First-principles data

* tetragonal KNa2BiO4 in I-42m: DFT-HSE06 calculated direct band gap 3.247 eV, harmonic mean of the directional hole effective masses 1.848 m0